Calculated properties

extra O atom at an interstitial site near the amorphous Al₂O₃/amorphous InGaZn₄O₇ interface, interface 1, depth 6.7 Å (a-InGaZn₄O₇), coordinated by 2 O at charge +2 and by 1 Ga, 1 In, 2 Zn at charge -2; hybrid DFT (HSE06) (remark: one site in one model; a metastable level; the glass itself may hold the carrier; this method missed its lab check); Et − Ev (-1/-2), a-InGaZn₄O₇ 0.99 eV; trap depth below the conduction band of amorphous InGaZn₄O₇, -1/-2 transition 1.49 eV; Et − Ev (-1/-2), a-Al₂O₃ 0.65 eV; trap depth below the conduction band of amorphous Al₂O₃, -1/-2 transition 4.79 eV
hexagonal gallium nitride, Mn_Ga-Beᵢ pair, charge +2, spin 2, about Cs symmetry, nucleus: Mn with 4 N at 1.93 to 2.21 Å, part of the defect and with the most spin; r2SCAN on HSE06 geometries (remark: transition-metal guests' couplings missed their lab check; the orbital term is left out, and may be large); ⁵⁵Mn Fermi contact parameter -54.5 MHz; axial hyperfine constant b(⁵⁵Mn) (A∥ = A_iso + 2b) -20.5 MHz
the reaction H2O* → OH* + H* on Mo(321) precovered with 3.0 (CH3)3CN per nm², 1.67 nm² cell; r2SCAN+rVV10//rev-vdW-DF2 (remark: the same calculation in rev-vdW-DF2 missed its lab check on clean surfaces' barriers; the layer has a lower arrangement that the search missed; counts from the reactant's rearranged layer; the top may be too high, as its layer is in a higher form than the reactant's; the search may have missed a lower arrangement of the layer; the clean surface's cell may differ in width); difference in gas-referenced transition-state energy between the covered and clean surfaces (covered − clean) 0.05 eV
conversion of Al(CH₃CH(CH₂)CH₃)3 and NiCl₂ into Al(CH₃CH(CH₂)CH₃)3Cl and NiCl (all adsorbed) on the aluminum-terminated (10-11) face of Ni₂Al₃; RPBE//rev-vdW-DF2 (remark: the barrier may be far too high, as the path may not begin at the reactant's lowest pose; only an estimate, as no saddle converged); energy barrier measured from the isolated adsorbed reactants 0.67 eV
the aqueous cleavage of the W-O bond of WO2(OH)-OWO2OH (a cluster model of WO3) by water, 4 further explicit waters, in pure water, hydrolysis; r2SCAN-D4/SMD//B3LYP-D4 (remark: this method missed its lab check; includes the metal's uptake of water; the metal may hold too few waters; forms with a further bridge, which can be much lower, were left out); Gibbs free energy of association of the separated reactants into the reactant complex at 25 °C -61.4 kJ/mol; G(TS) − ΣG(isolated reactants) for W–O bond cleavage at 25 °C -15.2 kJ/mol; G(product complex) − G(separated reactants) at 25 °C -32.9 kJ/mol
interstitial F in a non-crystalline In-Ga-Zn mixed oxide (In:Ga:Zn = 3:1:2 by moles of metal); HSE06 (relaxed in HSE06) (remark: a learned potential made the glass; not checked against measurements; a lower hop is often missed; one hop doesn't show how mobile it is); standard deviation over sites of the lowest single-hop barrier for F migration, charge -1 0.46 eV
H-decorated V_C near the SiO₂/polar-face 4H-SiC interface, 3.8 Å into the 4H-SiC from its (0001) silicon-face interface with SiO₂ (interface 1); DFT (r2SCAN) (remark: one site in one model; the passivant doesn't stay bonded at the defect; the same calculation in HSE06 missed its lab check); 0/-1 trap level above the valence band edge of 4H-SiC 1.90 eV
TiN(111), with a full layer of NH in the places of the next N, reaction N-H* + WF6 → N-WF5* + HF (first ligand exchange), 0.93 nm² cell; RPBE//r2SCAN+rVV10 (remark: r2SCAN+rVV10 missed its lab check on barriers; a higher saddle may lie on the way; a lower path may exist; a structure isn't fully relaxed); Eb,rev referenced to the adsorbed products 0.43 eV
single niobium adatom on the clean (100) surface of germanium with a p(2×2) buckled-dimer reconstruction, no reaction with the surface; r2SCAN+rVV10 (remark: this method missed its lab check; may include a change of the surface itself); −E_ads, relative to the free atom (positive for stable adsorption) 5.71 eV
hydroxylated α-Al2O3(0001), with 15.3 bridging OH per nm², reaction O-H* + (O)2Ta(NtBu)(NEt2)* → (O)3Ta(NtBu)* + HNEt2 (later ligand exchange; following O-H* + Ta(NtBu)(NEt2)3 → O-Ta(NtBu)(NEt2)2* + HNEt2 and then O-H* + O-Ta(NtBu)(NEt2)2* → (O)2Ta(NtBu)(NEt2)* + HNEt2; the grafted Ta is bonded to two O and one OH of the surface), 1.37 nm² cell; HSE06-D3(BJ)//r2SCAN+rVV10; theoretical band gap of the thin slab before the reaction step (surface states included) 4.52 eV; pre-reaction HOMO level of the slab relative to E_vac -5.34 eV; vacuum-referenced LUMO level of the slab prior to the reaction -0.81 eV; theoretical E_gap (thin slab, incl. surface states, TS) 4.81 eV; theoretical band gap of the thin slab after the reaction step (surface states included, any gas-phase product removed) 4.58 eV; E_HOMO (slab, vs. vacuum, after reaction, any gas product removed) -5.67 eV
CH₃CHC(ads) → CH₂CHC(ads) + H(ads) on the Ir(100) surface; optB88-vdW//rev-vdW-DF2 (remark: the same calculation in rev-vdW-DF2 missed its lab check); energy barrier for the surface reaction from the adsorbed initial state 0.71 eV
the aqueous equilibrium [TeO(H3SiO4)(OH)4]⁻ ⇌ [TeO2(H3SiO4)(OH)3]²⁻ + H⁺, ligand, in any protonation state: silicate; ωB97M-V/SMD//B3LYP-D4 with 12 explicit outer waters plus a DLPNO-CCSD(T) correction found without them (remark: the same calculation in ωB97M-V/SMD missed its lab check; the method's mean absolute error on like measurements is 1.9 log units); acid dissociation exponent at 25 °C 6.6
bare MgO(100), C atom (in C5HF6O2; bonded to 3 F and C; one of 2 alike) of reacted hexafluoroacetylacetone (enol) (split into C5HF6O2 (on Mg) and H (on O)), coverage 0.71 per nm²; r2SCAN on r2SCAN+rVV10 geometries (remark: other products may be lower; less sure, as electrons probably drifted into a level that the hole pulls down); Q_Bader of C (final state, incl. core-hole charge) 0.90 e; adsorbate's uptake of Bader electrons in response to core ionisation (overstates the charge transfer) 0.17
freestanding (001)-oriented monoclinic ZrO₂ (P21/c) thin film with a thickness of 6 cation layers, 2×1 lateral cell (54 Å²), no adsorbates, 1 substitutional Si at Zr sites, dopants in the subsurface cation layer; r2SCAN+rVV10 (remark: not checked against measurements); Si substitution energy referenced to α-cristobalite (taken up) and monoclinic ZrO₂ (given off) 0.679 eV per Si; change in vacuum-level discontinuity on dopant incorporation (surface near the dopants minus remote surface) -0.25 eV
the reaction CCHCCC* → CCHCC* + C* on Al/Ru-terminated RuAl(110); rev-vdW-DF2 (remark: this method missed its lab check); energy barrier for the surface reaction from the adsorbed initial state 1.03 eV
CoSi2 (Fm-3m), free-standing 1.94 nm diameter [110] nanowire, 89 atoms per repeat, as Co30Si59; RPBE on rescaled r2SCAN geometries; N(EF) 0.550 states/(eV atom)